eta-Ti3N2 in R-3m; hybrid DFT (HSE06) (remark: without LO-TO splitting); top zone-centre optical mode 567 cm-1
ScZrN2 in P4/mmm, -1% uniaxial strain along [110]; DFT (r2SCAN) (remark: without LO-TO splitting); top zone-centre optical mode 527 cm-1
NbAuAl in P-6m2, constrained to the HfAuAl lattice; MACE-MPA-0 (machine-learned potential) (remark: without LO-TO splitting); top zone-centre optical mode 275 cm-1
Ge2Sn2S3Se in R3m; rev-vdW-DF2 (remark: without LO-TO splitting); top zone-centre optical mode 242 cm-1
Sr2CN2ClBr in Cm; hybrid DFT (HSE06) (remark: without LO-TO splitting); top zone-centre optical mode 2052 cm-1
germanium dioxide (GeO2) in P1; DFT (PBEsol) (remark: without LO-TO splitting); top zone-centre optical mode 960 cm-1; vs measured: GeO2 (rutile, P42/mnm): highest zone-centre phonon = 870 cm⁻¹ (B2g Raman)
Ir10CoNi in I4/mmm; DFT (r2SCAN) (remark: without LO-TO splitting); top zone-centre optical mode 255 cm-1
Ac4N2Se3 in C2/m; DFT (PBEsol) (remark: without LO-TO splitting); top zone-centre optical mode 542 cm-1
SnSiO4 in Pnc2; hybrid DFT (HSE06) (remark: without LO-TO splitting); top zone-centre optical mode 847 cm-1
titanite-type CaGe2O5 in C2/c, -3% [010] uniaxial strain, lateral dimensions fixed; DFT (PBEsol) (remark: without LO-TO splitting); top zone-centre optical mode 870 cm-1
ZrSn3O8 in Pmmm; DFT (r2SCAN) (remark: without LO-TO splitting); top zone-centre optical mode 777 cm-1
V2MoCr in F-43m, +3% biaxial strain in the (001) plane, other dimensions held; DFT (r2SCAN) (remark: without LO-TO splitting); top zone-centre optical mode 284 cm-1
SnSi3 in P-3m1; DFT (PBEsol) (remark: without LO-TO splitting); top zone-centre optical mode 467 cm-1
In5Ga2N5As2 in R3m, under 3 GPa pressure; DFT (PBEsol) (remark: without LO-TO splitting); top zone-centre optical mode 623 cm-1
YZrB4 in P6/mmm; DFT (r2SCAN) (remark: without LO-TO splitting); top zone-centre optical mode 740 cm-1
silver tetraiodozincate (Ag2ZnI4) in P-42m; DFT (PBEsol) (remark: without LO-TO splitting); top zone-centre optical mode 175 cm-1
YHfIr2 in P4/mmm; DFT (PBEsol) (remark: without LO-TO splitting); top zone-centre optical mode 196 cm-1
In3GaAs2Sb2 in Pmm2; PET-OMAD-S (machine-learned potential) (remark: without LO-TO splitting); top zone-centre optical mode 219 cm-1
TaNiGa in F-43m, (001) in-plane biaxial strain of +2%, no out-of-plane cell relaxation; DFT (r2SCAN) (remark: without LO-TO splitting); top zone-centre optical mode 256 cm-1
Hf3TiP4 in P3m1, under 5 GPa pressure; DFT (PBEsol) (remark: without LO-TO splitting); top zone-centre optical mode 423 cm-1
TiAu4 in I4/m, +0.75% uniaxial strain along [100]; DFT (PBEsol) (remark: without LO-TO splitting); top zone-centre optical mode 209 cm-1
Co2In2Ge in P-3m1; DFT (PBEsol) (remark: without LO-TO splitting); top zone-centre optical mode 239 cm-1
RuCuIn in P4/nmm; DFT (PBEsol) (remark: without LO-TO splitting); top zone-centre optical mode 257 cm-1
ScCd2 in P6/mmm; HSE12s (remark: without LO-TO splitting); top zone-centre optical mode 163 cm-1